Calculated properties

amorphous In-Zn-O with In:Zn = 1:2, Zn atom (bonded to 5 O at 1.99 to 2.15 Å), melt-quench model no. 5, without defects by r²SCAN (remark: such values missed their lab check; a learned potential made the glass) -> QCC C_Q for Zn-67 -6.2 MHz, asymmetry parameter η of the electric field gradient tensor 0.78
amorphous Ga-Zn-O with Ga:Zn = 1:2, Zn atom (bonded to 4 O at 1.94 to 2.11 Å), melt-quench model no. 7, without defects by HSE06 on r2SCAN geometries (remark: such values missed their lab check; a learned potential made the glass) -> QCC C_Q for Zn-67 31.0 MHz
amorphous Ga-Zn-O with Ga:Zn = 1:5, Zn atom (bonded to 4 O; 3.40 Å from the defect) at an O vacancy (charge 0; the missing O was bonded to 2 Ga and 1 Zn; nearest metals Ga at 1.6 Å, Ga at 1.8 Å, Zn at 2.5 Å, Zn at 3.0 Å and Zn at 3.4 Å) by r²SCAN (remark: such values missed their lab check; a learned potential made the glass) -> QCC C_Q for Zn-67 25.7 MHz, asymmetry parameter η of the electric field gradient tensor 0.85
amorphous In-Zn-O with In:Zn = 1:3, Zn atom (bonded to 4 O; to 5 O without the defect; 1.96 Å from the defect) at an O vacancy holding one H (charge -1; as H on metal; the missing O was bonded to 1 In and 3 Zn; nearest metals In at 1.7 Å, Zn at 1.9 Å, Zn at 2.0 Å, Zn at 2.2 Å and Zn at 3.1 Å) by HSE06 on r2SCAN geometries (remark: such values missed their lab check; a learned potential made the glass; it may ionize in a larger cell; metals trap two of the electrons, and in HSE06 such forms are almost never as stable as charge +1) -> QCC C_Q for Zn-67 -17.9 MHz